DFT results

compound; system; theory; remark; result
amorphous phase of In-Ga-Zn-O with 2:1:1 cation stoichiometry; "In atom (neighbours O at 2.06, 2.15, 2.20, 2.22 and 2.52 Å; nearest metal Ga at 3.04 Å; 1.91 Å from the defect) with the most spin in its sphere at an O vacancy (charge +1; the missing O was bonded to 3 In and 1 Ga; nearest metals In at 1.9 Å, Ga at 2.2 Å, In at 2.7 Å, In at 3.4 Å and In at 3.6 Å)"; LAK on r2SCAN geometries; "not checked against measurements; a learned potential made the glass; the isotropic part lacks core polarization; this form is never the stable one in HSE06"; "isotropic ¹¹⁵In hyperfine coupling 1912 MHz; principal ¹¹⁵In hyperfine value (smallest in size) 1842 MHz; principal ¹¹⁵In hyperfine value (middle in size) 1847 MHz; principal ¹¹⁵In hyperfine value (largest in size) 2047 MHz"
gas-phase reaction Pt(CH3)3Cp → Pt(CH3)3 + Cp; -; PBE0-D3(BJ); not checked against measurements; "reaction enthalpy at 298 K 296.9 kJ/mol; reaction entropy at 298 K and 1 bar 209 J/(mol K)"